Calculated properties

oxygen interstitial (O_i) in low-density amorphous InGaZnO$_4$, density 5.53 g/cc, at a site where it rests at charge 0 as a peroxide ion, with O bonded to Zn at 2.00 Å, In at 2.16 Å, and O bonded to Zn at 2.06 Å, Zn at 2.11 Å, In at 2.28 Å; r²SCAN (remark: a learned potential made the glass; not checked against measurements, and a related check on crystals missed; a single hole may be bound too weakly; one site in one model); transition level below conduction band (0/-1) 0.54 eV; transition level above valence band (0/-1) 0.85 eV